{"formula": "V7CrNi8Sr2Ba2O32", "sg": "P1, No. 1", "xc": "r2SCANh", "r2SCANh band gap [eV]": 1.91, "difference between the direct and fundamental band gaps (r2SCANh) [eV]": 0.00}
{"formula": "PdCu24Dy4Na3O32", "sg": "Cm, No. 8", "xc": "r2SCANh", "remark": "4f levels left out", "r2SCANh band gap [eV]": 0.78}